- the reaction Ta(N(CH3)2)3(NH)* → Ta(N(CH3)2)3* + NH* on N-terminated ε-TaN(10-11): harmonic transition-state theory on rev-vdW-DF2 (remark: this method missed its lab check on barriers; the saddle has no imaginary mode on a rigid slab) log10 of the forward rate coefficient in s⁻¹ at 200 °C 1.5, log10 of the forward rate coefficient in s⁻¹ at 300 °C 3.4, log10 of the forward rate coefficient in s⁻¹ at 400 °C 4.7, lg(k_rev/s⁻¹) at 300 °C, site-normalised, unit coverages 3.2
- the reaction Al(acac)Cl* → AlCl* + acac* on Al/Co-terminated CoAl(110), acac: acetylacetonate: harmonic transition-state theory on optB88-vdW//rev-vdW-DF2 (remark: the same calculation in rev-vdW-DF2 missed its lab check on barriers; the program warned about an electronic state; DFT didn't follow the whole path) log10 of the forward rate coefficient in s⁻¹ at 200 °C 4.6, log10 of the forward rate coefficient in s⁻¹ at 300 °C 6.2, log10 of the forward rate coefficient in s⁻¹ at 400 °C 7.3
- elementary step cyclo[CCH(O)CH2CH2CCHCH2CH2]* → cyclo[CCH(O)CH2CH2CCHCH2CH]* + H* on the Rh(211) surface: harmonic transition-state theory on RPBE//rev-vdW-DF2 log10 of the forward rate coefficient in s⁻¹ at 200 °C 11.0, log10 of the forward rate coefficient in s⁻¹ at 300 °C 11.4, log10 of the forward rate coefficient in s⁻¹ at 400 °C 11.7, lg(k_rev/s⁻¹) at 300 °C, site-normalised, unit coverages 6.1
- the reaction CH3CH2CH* → CH3CH2C* + H* on Co/Si-terminated CoSi(100): harmonic transition-state theory on RPBE//rev-vdW-DF2 log10 of the forward rate coefficient in s⁻¹ at 200 °C 5.4, log10 of the forward rate coefficient in s⁻¹ at 300 °C 6.8, log10 of the forward rate coefficient in s⁻¹ at 400 °C 7.8, lg(k_rev/s⁻¹) at 300 °C, site-normalised, unit coverages 10.8
- surface reaction CHC(O)O(ads) + O(ads) → CC(O)O(ads) + OH(ads) on Ru(10-15): harmonic transition-state theory on RPBE//rev-vdW-DF2 log10 of the forward rate constant in s⁻¹ at 200 °C, per site at unit coverages -3.1, log10 of the forward rate constant in s⁻¹ at 300 °C, per site at unit coverages -0.2, log10 of the forward rate constant in s⁻¹ at 400 °C, per site at unit coverages 1.9, lg(k_rev/s⁻¹) at 300 °C, site-normalised, unit coverages -4.7
- CCCCC(a) → CCC(a) + C2(a), θ-CuAl2(001), Al termination: harmonic transition-state theory on optB88-vdW//rev-vdW-DF2 (remark: the same calculation in rev-vdW-DF2 missed its lab check on barriers; the surface itself rearranges) log10 of the forward rate coefficient in s⁻¹ at 200 °C -1.9, log10 of the forward rate coefficient in s⁻¹ at 300 °C 0.6, log10 of the forward rate coefficient in s⁻¹ at 400 °C 2.4, lg(k_rev/s⁻¹) at 300 °C, site-normalised, unit coverages 3.7
- Cl loss from SiCl3* to give SiCl2* and Cl* on Si-terminated C49-TiSi2(021) (a axis shortest, b axis longest): harmonic transition-state theory on optB88-vdW//rev-vdW-DF2 (remark: the same calculation in rev-vdW-DF2 missed its lab check on barriers) log10 of the forward rate coefficient in s⁻¹ at 200 °C 8.1, log10 of the forward rate coefficient in s⁻¹ at 300 °C 8.9, log10 of the forward rate coefficient in s⁻¹ at 400 °C 9.4, lg(k_rev/s⁻¹) at 300 °C, site-normalised, unit coverages 4.6
- bond cleavage in Mo(NH2)F4* yielding Mo(NH2)F3* and F* on the Mo/N-terminated (001) facet of β-phase Mo2N: harmonic transition-state theory on rev-vdW-DF2 (remark: this method missed its lab check on barriers) log10 of the forward rate coefficient in s⁻¹ at 200 °C 4.6, log10 of the forward rate coefficient in s⁻¹ at 300 °C 6.1, log10 of the forward rate coefficient in s⁻¹ at 400 °C 7.2, lg(k_rev/s⁻¹) at 300 °C, site-normalised, unit coverages 3.3
- the reaction SiClOCH(CH2N(CH3)2)(CH3)* → SiOCH(CH2N(CH3)2)(CH3)* + Cl* on Ni/Si-terminated NiSi(010) (axes b < a < c): harmonic transition-state theory on RPBE//rev-vdW-DF2 (remark: the surface itself rearranges) log10 of the forward rate coefficient in s⁻¹ at 200 °C 8.2, log10 of the forward rate coefficient in s⁻¹ at 300 °C 8.9, log10 of the forward rate coefficient in s⁻¹ at 400 °C 9.5, lg(k_rev/s⁻¹) at 300 °C, site-normalised, unit coverages 5.6
- CH3CH(CH3)NC(CH3)NC(CH3)CH3(a) → CH3CH(CH3)NC(CH3)NC(CH2)CH3(a) + H(a) on NiAl(110)-Al/Ni: harmonic transition-state theory on RPBE//rev-vdW-DF2 (remark: the reactant is unbound in this method, so this means little) log10 of the forward rate coefficient in s⁻¹ at 200 °C 5.5, log10 of the forward rate coefficient in s⁻¹ at 300 °C 6.8, log10 of the forward rate coefficient in s⁻¹ at 400 °C 7.8
- SiCl2I2* ⟶ SiClI2* + Cl* at the Ni-terminated (100) facet of δ-phase Ni2Si (lattice constants b < a < c): harmonic transition-state theory on optB88-vdW//rev-vdW-DF2 (remark: the same calculation in rev-vdW-DF2 missed its lab check on barriers; the saddle is mainly another motion than the bond's breaking) log10 of the forward rate coefficient in s⁻¹ at 200 °C 9.7, log10 of the forward rate coefficient in s⁻¹ at 300 °C 10.2, log10 of the forward rate coefficient in s⁻¹ at 400 °C 10.6, common logarithm of the reaction probability per molecule striking the surface from the gas at 300 °C 0.0
- reaction SiF* + H* → HF* + Si* on Ru/Si-terminated CsCl-type RuSi(110): harmonic transition-state theory on r2SCAN+rVV10//rev-vdW-DF2 (remark: the same calculation in rev-vdW-DF2 missed its lab check on barriers) log10 of the forward rate constant in s⁻¹ at 200 °C, per site at unit coverages -11.2, log10 of the forward rate constant in s⁻¹ at 300 °C, per site at unit coverages -7.0, log10 of the forward rate constant in s⁻¹ at 400 °C, per site at unit coverages -4.1, lg(k_rev/s⁻¹) at 300 °C, site-normalised, unit coverages 9.4